Computed values

r2SCAN+rVV10 gives Bi₂AsS₂ (space group C2/m) a maximum directional lattice thermal conductivity at 300 K from the Boltzmann transport equation with r2SCAN of 3.49 W/mK. r2SCAN predicts that Mg2WMoN4 (space group P-6m2) (temperature: 300) has a maximum directional lattice thermal conductivity at 300 K from the Boltzmann transport equation with r2SCAN of 76.51 W/mK, an isotopically pure average lattice thermal conductivity at 300 K (r2SCAN, BTE) of 66.84 W/mK, a four-phonon scattering fraction for heat-carrying modes at 300 K from the Boltzmann transport equation with r2SCAN of 2.1 %, a phonon MFP at 50% of cumulative κ_L at 300 K from the Boltzmann transport equation with r2SCAN of 88.6 nm, a r2SCAN phonon thermal conductivity in the a direction at 300 K from Boltzmann transport theory of 76.51 W/mK and a component of the lattice thermal conductivity tensor along b at 300 K (DFT-r2SCAN, BTE) of 76.51 W/mK.